hybrid DFT (HSE06) run on diamond cubic silicon (space group No. 227), interstitial Ni atom complexed with Sn on a lattice site, charge +1, spin 1/2, about Cs symmetry, nucleus: Si with 4 Si at 2.34 to 2.47 Å and 1 Ni at 2.37 Å, 2.37 Å from the atom with the most spin, mean of 2 alike (remark: sensitive to the k-mesh) finished: net spin on the atom (in its Voronoi cell) = 0.009 electrons, net s spin on the atom (in its PAW sphere) = -0.001 electrons, net p spin on the atom (in its PAW sphere) = 0.002 electrons, net d spin on the atom (in its PAW sphere) = 0.002 electrons
optB88-vdW//rev-vdW-DF2 run on the reaction MoO2Cl2* + B* → MoO2Cl* + BCl* on Mo(110) precovered with 23.2 B per nm², 1.12 nm² cell (remark: the same calculation in rev-vdW-DF2 missed its lab check on clean surfaces' barriers; the barrier may be far too high, as the path may not begin at the reactant's lowest pose) finished: activation barrier from the separately adsorbed reactants = 1.14 eV, energy of the transition state less that on the clean surface, both relative to the gas = 2.47 eV
r2SCAN molecular dynamics run on IGZO, O PKA, layered Ga/Zn-ordered structure (b < a < c), PKA bonded to 1 Ga and 3 In, 182-atom supercell at 0 K, recoil along [-0.93 1 -0.13], 51° from aiming at a bonded neighbour, passing 0.7 Å from the O atom 3.3 Å ahead (remark: may be off, as a trajectory didn't conserve energy well) finished: greatest kinetic energy of any other atom (after a recoil of 20.6 eV) = 3.1 eV
PBE0-D4//rev-vdW-DF2 run on solid Dy(C10H10F7O2)3(phen) (C10H10F7O2 has SMILES CC(C)(C)C(=O)C=C([O-])C(F)(F)C(F)(F)C(F)(F)F), P21/c molecular crystal with 4 formula units in the primitive unit cell (remark: the same calculation in rev-vdW-DF2 missed its lab check on differences between like compounds) finished: static sublimation energy (no vibrations) = 162.5 kJ/mol, sublimation enthalpy at 298 K (estimated as the static energy minus 2RT) = 157.6 kJ/mol, D4 dispersion part of the static sublimation energy = 192.0 kJ/mol
vdW-DF2 run on AsH3 on an otherwise clean Cu(100) surface, adsorbed without dissociation, 0.99/nm² (remark: the same calculation in r2SCAN+rVV10 missed its lab check) finished: adsorption energy (negative if bound) = -0.35 eV
DFT (r2SCAN) run on an extra In atom in amorphous Ta4N5, relaxed from the largest voids, mean over sites (remark: this method missed its lab check; a learned potential made the glass; other atoms move most in some hops; single hops understate the barrier to diffusion) finished: barrier of the easiest single hop = 1.71 eV
optB86b-vdW on r2SCAN geometries run on rhodium silicide (space group No. 62), Nb diffusing by the vacancy mechanism, substitutional on the Rh site, paired with a Rh vacancy, b < a < c setting (remark: the same calculation in r2SCAN missed its lab check; may not be converged with the cell's size; an upper bound) finished: activation energy of diffusion at a fixed vacancy concentration = 2.36 eV
DFT (LDA) run on Zn-Sn co-doped wurtzite GaN with 12.5% Zn and 12.5% Sn on the cation sites, zero external stress, single Ga36Zn6Sn6N48 SQS cell, concerted ferroelectric switching via layered hexagonal geometry (remark: the same calculation in r2SCAN+rVV10 missed its lab check; real films switch at far lower fields) finished: intrinsic coercive field from the path's steepest slope (forward) = 32.8 MV/cm, intrinsic coercive field from the path's steepest slope (backward) = 32.6 MV/cm
TASK run on O_i in the interface region of Al2O3 on As-terminated In0.5Ga0.5As(001), 2.9 Å into the amorphous Al2O3 from interface 1, the upper As-terminated (001) face of In0.5Ga0.5As against Al2O3, bonded to 3 Al at charge -2 (remark: one site in one model; shallow levels aren't counted; includes a wider rearrangement of the stack; the defect moves or rebonds away from this site) finished: stable charge across the gap of In0.5Ga0.5As = -2 e
hybrid DFT (HSE06) run on •N≡Ga3 dangling bond with an added Cl, near the interface of Si3N4 on polar-face Al0.25Ga0.75N, interface 2 (Si3N4 on N-polar Al0.25Ga0.75N(000-1)), 1.0 Å into the Al0.25Ga0.75N (remark: one site in one model; the passivant also bonds to other atoms; this method missed its lab check) finished: isotropic N-14 hyperfine coupling of the atom with the most spin (charge state +1) = 30.7 MHz
rev-vdW-DF2 run on surface reaction Al(CH3)(ads) + H(ads) → Al(ads) + CH4(ads) on Rh(100) (remark: this method puts whole depositions too far uphill) finished: reaction energy (each species adsorbed separately) = 0.35 eV
rev-vdW-DF2 run on HBr adsorbed on Al-terminated Al3Ta(110) precovered with 7.2 Br per nm², 1.4 nm² cell (remark: the surface itself rearranges; the layer has a lower arrangement that the search missed; may include a further rebuilding of the surface) finished: net Bader charge on the adsorbate = -0.04 e, work function change on adsorption = 0.21 eV, highest harmonic wavenumber of the adsorbate = 2320 cm-1
LAK on r2SCAN geometries run on amorphous multicomponent oxide with In, Ga and Zn cations in a mole ratio of 1:3:2, H atom (neighbours Zn at 1.61 Å (which has 3 O), Ga at 1.79 Å (4 O); nearest O at 2.38 and 2.39 Å) at an O vacancy holding two H (charge 0; as two H on metals; the missing O was bonded to 1 Ga and 3 Zn; nearest metals Zn at 1.7 Å, Zn at 2.0 Å, Ga at 2.3 Å, Zn at 2.9 Å and Ga at 3.2 Å) (remark: such values missed their lab check, which had only other elements; a learned potential made the glass) finished: quadrupole coupling C_Q of ²H = 0.058 MHz, field-gradient asymmetry η = 0.48
r2SCAN + transition-state theory with a kT/h prefactor run on undercoordinated Ge atom (three bonds to Si, one dangling bond) near the boundary between SiO2 and the (001) surface of relaxed Si0.75Ge0.25, 0.5 Å into the Si0.75Ge0.25 from interface 2, total charge +1, reaction: Ge-H + H in a bond of the channel → bare Ge + H2 (remark: one path at one site in one model; may include a change elsewhere in the stack; the reactants have a lower arrangement; the same calculation in HSE06 missed its lab check) finished: log10 of the zero-point-corrected forward rate per second (at 125 °C) = -3.4, log10 of the zero-point-corrected forward rate per second (at 400 °C) = 3.5
DFT (r2SCAN) run on titanium (space group No. 194), F on an interstitial site at the deformation-type I2 stacking fault on (0001) (remark: this method probably overstates the magnetism) finished: distance from F to its nearest atom (on the lowest site in the fault) = 2.179 Å, distance from F to its nearest atom (far from the fault) = 2.153 Å, relaxation volume (far from the fault) = 5.8 Å³
HISS run on an O vacancy near the interface of SiO2 on the polar faces of Al0.25Ga0.75N, 1.0 Å into the amorphous SiO2 from interface 1, the metal face, (0001), of Al0.25Ga0.75N against SiO2 (remark: one site in one model; shallow levels aren't counted; includes a wider rearrangement of the stack) finished: stable charge with the Fermi level at the VBM of Al0.25Ga0.75N = 2 e, stable charge with the Fermi level at the CBM of Al0.25Ga0.75N = -2 e